Simulation summary

Na₆OTe₂ [P3̄m1] by SevenNet-l3i5 (machine-learned potential) => energy of formation -1.04 eV per atom